Computed values

r2SCAN gives the (1 0 0) surface of BaCa5 (C2/m, no. 12) (thickness t = 9.8 Å) a surface energy σ of 0.46 J/m^2.
PBEsol predicts that the (10-10) surface of KAgBr2 (P-3m1, no. 164) (thickness t = 14.7 Å) has a surface energy σ of 0.14 J/m^2.
r2SCAN+SOC gives the (11-20) surface of CoNiGeSi3 (R3m, no. 160) (thickness t = 5.8 Å) (remark: doubtful: it includes the strain energy of another functional's geometry) a surface energy σ of 1.58 J/m^2.
PBE gives the (11-20) surface of Pb5S3Se2 (R-3m, no. 166) (thickness t = 4.2 Å) (remark: doubtful: it includes the strain energy of another functional's geometry) a surface energy σ of 0.19 J/m^2.
PBEsol gives the (11-20) surface of ScInGaN3 (P3m1, no. 156) (thickness t = 7.9 Å) a surface energy σ of 2.07 J/m^2.
PBEsol predicts that the (10-10) surface of 2H-AlP (thickness t = 16.8 Å) has a surface energy σ of 0.91 J/m^2.
vdW-DF-C09 gives the (0 0 1) surface of W2MoSi6 (C222, no. 21) (thickness t = 13.2 Å) (remark: doubtful: it includes the strain energy of another functional's geometry) a surface energy σ of 2.52 J/m^2.
PET-OMat-S (machine-learned potential) gives the (10-10) surface of HfZr2CN2 (P-3m1) (8.4 Å film) a surface energy σ of 2.53 J/m^2.
PET-OMat-S (machine-learned potential) predicts that the (0 1 0) surface of In2AlN3 (Imm2, no. 44) (thickness t = 15.2 Å) has a surface energy σ of 1.48 J/m^2.
PBEsol predicts that the (1 1 0) surface of β-Sn (thickness t = 4.1 Å) has a surface energy σ of 0.58 J/m^2. As measured, Sn (I41/amd) has a mean surface energy of 0.685 J/m² (in Sn vapour, wire stretching).
PET-OMAD-S (machine-learned potential) predicts that the (0 1 0) surface of TaNbP2 (Pc, no. 7) (thickness t = 18.7 Å) has a surface energy σ of 2.42 J/m^2.
PBE+D3 predicts that the (1 1 1) surface of delta′-LiAl3 (Pm-3m, no. 221) (thickness t = 7.0 Å) (remark: doubtful: it includes the strain energy of another functional's geometry) has a surface energy σ of 1.06 J/m^2.
SevenNet-l3i5+D3(BJ) (machine-learned potential) predicts that the (11-20) surface of alpha-NaFeO2-type KBiS2 (thickness t = 8.2 Å) has a surface energy σ of 0.46 J/m^2.
PBE predicts that the (0 1 0) surface of Sr2CuO3 (Immm, no. 71) (thickness t = 8.0 Å) has a surface energy σ of 0.87 J/m^2.
PET-MAD-S 1.6 (machine-learned potential) gives the (111) surface of YSn3 (Pm-3m) (8.0 Å film) a surface energy σ of 0.50 J/m^2.
PBEsol gives the (110) surface of YInN2 (P4/mmm) (11.9 Å film) a surface energy σ of 0.93 J/m^2.
r2SCAN predicts that the (0 0 1) surface of NiSbSe (P213, no. 198) (thickness t = 9.0 Å) (remark: doubtful: it includes the strain energy of another functional's geometry) has a surface energy σ of 0.48 J/m^2.
SCAN gives the (110) surface of Sc2GaAlN4 (P4/mmm) (8.7 Å film) (remark: doubtful: it includes the strain energy of another functional's geometry) a surface energy σ of 1.06 J/m^2.
PET-MAD-S 1.6 (machine-learned potential) gives the (0 1 0) surface of PtZnGa8 (C222, no. 21) (thickness t = 11.5 Å) a surface energy σ of 0.78 J/m^2.
PBE gives the (1 1 0) surface of TiSnSe4 (Imma, no. 74) (thickness t = 7.8 Å) (remark: doubtful: it includes the strain energy of another functional's geometry) a surface energy σ of 0.19 J/m^2.
PBE gives the (0 1 0) surface of YAlGe (Cmcm, no. 63) (thickness t = 15.5 Å) (remark: doubtful: it includes the strain energy of another functional's geometry) a surface energy σ of 1.24 J/m^2.
PBEsol gives the (1 1 0) surface of zinc-blende ZnS (thickness t = 5.7 Å) a surface energy σ of 0.56 J/m^2.
MEAM (force field) gives the (0001) surface of hcp Ti (thickness t = 13.7 Å) a surface energy σ of 2.14 J/m^2. Measurements on Ti (P63/mmc) find a mean surface energy of 1.7 J/m².
PBE predicts that the (1 1 0) surface of LuNbO4 (I41/amd, no. 141) (thickness t = 5.0 Å) (remark: doubtful: it includes the strain energy of another functional's geometry) has a surface energy σ of 0.79 J/m^2.
PBE predicts that the (0 1 0) surface of PdNiSi2 (Pmc21, no. 26) (thickness t = 17.5 Å) (remark: doubtful: it includes the strain energy of another functional's geometry) has a surface energy σ of 1.72 J/m^2.
optB86b-vdW+U predicts that the (001) surface of rutile VO2 (P42/mnm) (7.1 Å film) (remark: doubtful: it includes the strain energy of another functional's geometry) has a surface energy σ of 1.57 J/m^2.
PET-OMat-S+D3(BJ) (machine-learned potential) predicts that the (11-20) surface of InGaSbAs (R3m) (8.6 Å film) has a surface energy σ of 0.65 J/m^2.
PBEsol predicts that the (1 1 0) surface of L21 VCo2Al (thickness t = 8.0 Å) has a surface energy σ of 2.40 J/m^2.
PBEsol gives the (0 1 0) surface of Zr2GaSb (Amm2, no. 38) (thickness t = 5.8 Å) a surface energy σ of 1.87 J/m^2.
PBE predicts that the (111) surface of Cs2GeI6 (Fm-3m) (19.6 Å film) (remark: doubtful: it includes the strain energy of another functional's geometry) has a surface energy σ of 0.03 J/m^2.
r2SCAN+rVV10 gives the (100) surface of Ga3As2P (I-4m2) (8.0 Å film) a surface energy σ of 0.90 J/m^2.
r2SCAN predicts that the (1 1 0) surface of AlN (Fm-3m, no. 225) (thickness t = 10.0 Å) has a surface energy σ of 3.57 J/m^2.